First-principles data

Compound; Symmetry; Theory; Remark; Energy of mixing from VSe2 and CrSe2 in the P-3m1 structure [meV/atom]
VCrSe4; P2/m, #10; r2SCAN; doubtful: it includes the strain energy of another functional's geometry; 6.654